Calculated properties

According to PBEsol, PdAu6Cu2Sn3 (P-3m1) (at 6 GPa) has a calculated band gap of 0.00 eV.
At the PBE level, IrNi3Si8 (R-3m, no. 166) (under biaxial strain of +2.4% in the (0001) plane) shows an atomic volume of 14.5 A^3/atom.
At the HSE06@PBE level, Ga5AlAs6 (C222, no. 21) (under biaxial strain of -1% in the (001) plane) shows a calculated smallest direct gap of 1.084 eV.
At the MACE-MPA-0 (machine-learned potential) level, a two-dimensional crystal of ScSbSe2Te (biaxially strained in plane by +2%) (remark: without LO-TO splitting) shows a top zone-centre optical mode of 256 cm-1.
According to PBE, YRe2SiC (Cmcm, no. 63) (+2% biaxial (001) strain at constant perpendicular cell length) has an electronic density of states near the Fermi level (within about 0.2 eV) of 0.486 states/eV per atom and an average in-plane stress (tensile positive) of 8.455 GPa.
According to PBEsol, LuCuPI (P3m1, no. 156) has an atomic volume of 25.0 A^3/atom.
According to PET-OMAD-S+D3(BJ) (machine-learned potential), SnSiC2 (P6_3mc, no. 186) (under biaxial strain of -1.6% in the (0001) plane) has an atomic volume of 12.5 A^3/atom.
At the LDA level, a two-dimensional crystal of indium(I) iodide (uniaxial ΔL/L0 = +1% along the in-plane direction orthogonal to a shortest lattice vector) shows a calculated band gap of 1.73 eV.